Computed values

C in Fd-3m, Mg on C's site next to interstitial C, charge -1, spin 1/2, about Cs symmetry, nucleus: C with 4 C at 1.46 to 1.59 Å, 2.22 Å from the atom with the most spin, mean of 2 alike / DD-PBE0 on HSE06 geometries / A_iso(¹³C): 63.3 MHz / axial component b of the carbon-13 hyperfine tensor (A∥ = a + 2b): 5.67 MHz / site spin magnetisation (Voronoi-cell integration): 0.042 electrons
4H-silicon carbide, magnesium-for-silicon substitution adjacent to a magnesium-for-silicon substitution, 4H polytype, charge -1, spin 3/2, on the hexagonal site of Si and the quasi-cubic site of Si, about C1 symmetry, nucleus: C with 3 Si at 1.82 to 1.84 Å and 1 Mg at 2.10 Å, 3.21 Å from the atom with the most spin / DFT-HSE06 / A_iso(¹³C): 9.31 MHz / axial component b of the carbon-13 hyperfine tensor (A∥ = a + 2b): 5.80 MHz / site spin magnetisation (Voronoi-cell integration): 0.183 electrons / site-projected net spin of s character (PAW sphere): 0.007 electrons / p-orbital spin population in the atom's PAW sphere: 0.104 electrons